Computed values

r2SCAN+D3(BJ)-ATM gives Re_V in cubic hafnium pyrovanadate (Pa-3) (1/8 substitution) a total magnetization of the cell of 2 Bohr magnetons and a maximum local spin moment of 0.606 Bohr magnetons.
r2SCAN+D3(BJ) gives W_Se in Rb2SeCl6 (Fm-3m) (1/4 substitution) a total magnetization of the cell of 2 Bohr magnetons and a maximum local spin moment of 1.385 Bohr magnetons.
GGA-PBEsol predicts that As_Se (next to 2 Cd and 4 Mg) in Mg2Cd4S3Se3 (P2/m) (1/6 substitution) (remark: doubtful) has a total magnetization of the cell of 0.255 Bohr magnetons and a maximum local spin moment of 0.064 Bohr magnetons.
r2SCAN+rVV10 gives Fe_Cd in orthorhombic cadmium diphosphide (25% Fe doping) a total magnetization of the cell of 4 Bohr magnetons and a maximum local spin moment of 3.234 Bohr magnetons.